| compound | space group | functional | energy spacing of the two uppermost valence bands [eV] |
|---|---|---|---|
| CsNb4Cl11 | Pmma | r2SCAN | 0.02 |
| orthorhombic Ag2Br2ClLi | Cmc21 | r²SCAN+rVV10 | 0.00 |
| monoclinic BeF6KLu | P21/m | r2SCAN | 0.00 |
| CsPmCr2O8 | P-3m1 | r2SCAN | 0.03 |